Calculated properties

Within r2SCAN ΔSCF, an In atom (with a share of the trapped electrons; neighbours O at 2.14, 2.14, 2.23, 2.56 and 2.62 Å; nearest metal In at 3.05 Å; 1.74 Å from the defect) at an O vacancy with one H 2.0 Å away (charge -1; as H on metal; the missing O was bonded to 3 In; the metals nearest to the vacant site are In at 1.7 Å, In at 1.7 Å, In at 2.2 Å, Ga at 3.6 Å and Ga at 3.6 Å) in non-crystalline In–Ga–Zn oxide with [In]:[Ga]:[Zn] = 3:1:2 (remark: not checked against measurements; a learned potential made the glass; metals trap two of the electrons, and in HSE06 such forms are almost never as stable as charge +1; without the cell's charged background, about 0.2 eV higher per unit of positive charge) is found to have a core-level In 3d binding-energy shift (relative to its element's mean in the defect-free film) of -0.51 eV.
An O atom (bonded to 3 Ga; to 4 Ga without the defect; 3.97 Å from the defect) at an O vacancy holding two H (charge +2; as one H on metal and a hydroxyl; the missing O was bonded to 2 Ga and 1 Zn; nearest metals Ga at 1.7 Å, Zn at 2.0 Å, Ga at 2.5 Å, Zn at 2.9 Å and Ga at 3.1 Å) in amorphous Ga-Zn oxide (Ga:Zn = 2:1) was studied in HSE06 on r2SCAN geometries (remark: such values missed their lab check; a learned potential made the glass; includes a lasting rearrangement of the glass), where its quadrupole coupling C_Q of ¹⁷O equals 5.71 MHz.
Within DD-PBE0 on HSE06 geometries, a S_{N}-Zr_{Al} pair in wurtzite aluminium nitride (-1 charge state, S = 1/2, symmetry close to C1) (remark: the ground state is unsure) is found to have a net spin on all the Al atoms of 0.25 electrons, a net spin on all the N atoms of 0.20 electrons, a net spin on all the S atoms of 0.06 electrons and a net spin on all the Zr atoms of 0.48 electrons.
Within rev-vdW-DF2, SiH3N(CH3)2 on Si-terminated C54 TiSi2(111) with 17.6 preadsorbed Ti atoms per nm² (surface cell area 1.36 nm²) (remark: this method missed its lab check on clean surfaces; the program warned about an electronic state; an adsorbed state may be short-lived; it may split as it lands) is found to have an adsorption energy (negative if bound) of -2.70 eV.